| crystal | space group | case | functional | remark | result |
|---|---|---|---|---|---|
| V2PdS2Se4 | C2/m | - | r2SCAN+rVV10 | - | D(E) averaged from about 0.4 eV below to about 0.4 eV above EF 0.254 states/eV per atom |
| Ru2LaSb2 | I4/mmm | - | MACE-MPA-0 (machine-learned potential) | without LO-TO splitting | highest phonon wavenumber at q = 0 (without LO–TO splitting) 216 cm^-1 |
| Al2Rh3Fe (101) | P4/mmm | 8.4 Å thick film | N12 | doubtful: it includes the strain energy of another functional's geometry | E_surf 2.64 J m-2 |
| GeSi3C3Sn (010) | Amm2 | 13.8 Å thick film | GGA-PBEsol | doubtful | D(E) averaged from about 0.2 eV below to about 0.2 eV above EF 0.287 states/eV per atom |
| BiIn2Ag9 | P4/mmm | V_{Ag}^0 defect (site 1 of 4), cell size N_atoms = 24 | r2SCAN+D4 | - | D(E) averaged from about 0.4 eV below to about 0.4 eV above EF 0.312 states/eV per atom |
| Ni3Cu5In4 | P-3m1 | - | r²SCAN | - | D(E) averaged from about 0.4 eV below to about 0.4 eV above EF 0.406 states/eV per atom |
| wadsleyite (Mg2SiO4) | Imma | Nb substituting for Si, 1 in 4 | r²SCAN | - | M_tot per cell 0.999 Bohr magnetons |
| Pb3CdTe4 | R-3m | - | GGA-PBEsol | - | formation energy from the elements -0.34 eV/atom |
| KAu3Sn3 | Pmmn | (001) surface, 9.3 Å film | LDA | - | E_vac − EF 4.50 eV |
| MgRuRhSi | F-43m | Ge substituting for Si, 1 in 8 | HSE06 | - | substitutional energy 0.68 eV |
| ilmenite-type SnZnO3 | - | Sc_{Sn} defect, doped with 12.5% scandium | GGA-PBEsol | - | M_tot per cell 1 Bohr magnetons; maximum spin magnetic moment on a single atom 0.090 Bohr magnetons |
| BaTi4S8 | R-3m | neutral Ba interstitial, 26-atom cell | r²SCAN | - | D(E) averaged from about 0.4 eV below to about 0.4 eV above EF 0.586 states/eV per atom |
| Ba2Al4Si3Ge | C222 | As substituting for Si (5-fold site), 1 in 9 | r²SCAN | - | substitutional energy -0.34 eV |
| Ni4ScLa | F-43m | Zr_{Sc} defect, 1 of 4 replaced | HSE06 | - | D(E) averaged from about 0.4 eV below to about 0.4 eV above EF 0.424 states/eV per atom |
| Bi2SSe2 | Pnma | - | r²SCAN | - | formation energy from the elements -0.42 eV/atom |
| Co2Mn3 | C2/m | - | SG4 | - | D(E) averaged from about 0.2 eV below to about 0.2 eV above EF 1.455 states/eV per atom |